initially bare TiN(100), after 5.6 exchanges per nm² of N for O, one impact of a neutral 25 eV Ar atom, incident along the normal, aimed at a point 0.1 Å from the highest Ti atom, on a line that passes 0.10 Å from Ti 0.2 Å below the top and 1.94 Å from N at the top, slab at 0 K, at the moment of the greatest force on the projectile by r²SCAN molecular dynamics (remark: one trajectory, not a mean) → force felt by the impacting particle 54.3 eV/Å, nearest-neighbour projectile–Ti separation d_NN 1.52 Å, depth z of the projectile (z = 0 at the topmost host atom, z > 0 below) -1.17 Å, projectile's kinetic energy 5.54 eV
single Ag-for-Ti substitution 1.3 Å deep in the Si-terminated C49-TiSi2(021) slab, a < c < b, off-site Ag after relaxation by rev-vdW-DF2 (remark: the real surface would probably be partly covered by its own adatoms) → Δz of Ag from the topmost clean-surface atoms (positive outward) 0.10 Å, Ag displacement from the ideal lattice site 1.41 Å, shortest d(Ag–Si) 2.54 Å, atoms-in-molecules (AIM) charge of silver -0.16 e, max. host atom displacement 0.24 Å
hexagonal SiC [P63mc, No. 186], Si_C at a 90° C-core Shockley partial on the (0001) basal plane, 4H polytype, Burgers vector 1/3⟨1-100⟩, line along ⟨11-20⟩, glide plane (0001), core structure: glide set, with the single-period reconstruction, one defect per 12.3 Å of line by HSE06 on r²SCAN geometries (remark: not checked against measurements) → (+1/0) transition level above the bulk valence band maximum for the defect in bulk material 0.29 eV
gas-phase dissociative ionization e⁻ + YCl2(OSiMe3) → YCl(OSiMe3) + Cl⁺ + 2 e⁻ by r²SCAN-D4//ωB97X-D3(BJ) (remark: not checked against measurements) → thermochemical onset at 0 K 18.31 eV
hydroxylated monoclinic HfO2(-111), with 2.3 terminal OH and 2.3 bridging OH per nm², surface Hf atom (bonded to 6 O, and to I of the adsorbate; 1.9 Å below the adsorbate-free surface's top heavy atom) beside intact adsorbed HI, coverage 0.76 per nm² by r²SCAN ΔSCF on r²SCAN+rVV10 geometries (remark: its lab check passed, but had no case like this; its calibration, in a metal, may not carry over; at best metastable, as a reacted form is lower; less sure for a transition metal in a compound) → Hf 4f7/2 BE (vs. E_vac of the adsorbate-free surface, one-point calibration to experiment) 21.48 eV
missing O atom near the interface of a HfO2 film on Si(001), 2.7 Å into the amorphous HfO2 from interface 1, the upper (001) face of Si against HfO2, total charge +2, reaction: H in the O vacancy + H on a nearby anion → the vacancy + H2 by r2SCAN (remark: one path at one site in one model; not checked against measurements) → E_TS − E_IS 0.92 eV, activation energy of the reverse reaction 1.63 eV, reaction energy ΔE_r (E_FS − E_IS) -0.71 eV
non-crystalline In–Ga–Zn oxide with [In]:[Ga]:[Zn] = 3:1:1, O atom (bonded to 4 In; 2.64 Å from the defect) at interstitial H (charge -1; as H on metal; nearest metals In at 1.7 Å, Ga at 2.4 Å, Ga at 2.9 Å, In at 2.9 Å and In at 3.2 Å) by LAK on r²SCAN geometries (remark: such values missed their lab check; a learned potential made the glass; usually not the lowest form at this charge) → ¹⁷O quadrupolar coupling constant C_Q -2.71 MHz
bare tetragonal SrTiO3(001), SrO-ended, ordered monolayer of the alcohol C8H18O (R-OH → RO* + H*, R = octyl, H* on a surface anion), molecular coverage 3.3 nm⁻², 1 per periodic cell by r²SCAN+rVV10 on rev-vdW-DF2 geometries (remark: this kind of calculation missed its lab check; such changes were mostly too negative) → change in work function after coating, taken as the vacuum-level step with band bending neglected 1.51 eV
thermal ALD of Mo on Mo(111) from MoO2(acac)2, then HCOOH, doses: 10 Pa for 2 s then 100 Pa for 10 s, with 5 s purges, acac: acetylacetonate by a mean-field microkinetic model on r²SCAN+rVV10//rev-vdW-DF2 (worse than guessing on published processes) (remark: this model missed its lab check; the precursor already loosens a ligand as it lands; the model has no sink for the precursor's carbon, so any that stays limits growth; a real surface may go on oxidising; no growth of Mo, with solid C favoured; that may be false, as this functional puts deposition too far uphill) → net Mo growth per cycle at 300 °C 0.00 atoms/nm²
antipolar o-HfO2 (Pbca) with 3.12% of cation sites occupied by Y and 3.12% by P, zero pressure, one Hf30YPO64 SQS by LDA (remark: not checked against measurements) → energy difference from the polar Pca2_1 phase, E − E(Pca2_1) -1.8 meV per formula unit
amorphous In-Zn-O with In:Zn = 1:3, In atom (with a share of the trapped electrons; neighbours O at 2.21, 2.23, 2.27 and 2.42 Å; nearest metal Zn at 2.75 Å; 1.99 Å from the defect) at an O vacancy holding one H (charge -1; as H on metal; the missing O was bonded to 1 In and 3 Zn; nearest metals Zn at 1.3 Å, In at 2.0 Å, Zn at 2.1 Å, Zn at 2.3 Å and Zn at 3.1 Å) by HSE06 ΔSCF on r²SCAN geometries (remark: not checked against measurements; a learned potential made the glass; it may ionize in a larger cell; metals trap two of the electrons, and in HSE06 such forms are almost never as stable as charge +1; without the cell's charged background, about 0.2 eV higher per unit of positive charge) → In 3d BE shift vs. mean In BE of the defect-free film -0.31 eV
diamond-cubic Ge [Fd-3m, No. 227], complex formed by a bismuth substitutional and a nitrogen substitutional (Bi_Ge–N_Ge), at the measured lattice, charge 0, atom: Bi with 3 Ge at 2.69 to 2.70 Å and 1 N at 3.00 Å, part of the defect by PBEsol ΔSCF on r²SCAN geometries (remark: such values missed their lab check, which had only other elements; one k-point can split like atoms by about 0.3 eV; the frozen core may make Bi's shifts too large) → Bi 4f BE shift referenced to the bismuth-on-germanium defect with charge +1 -0.73 eV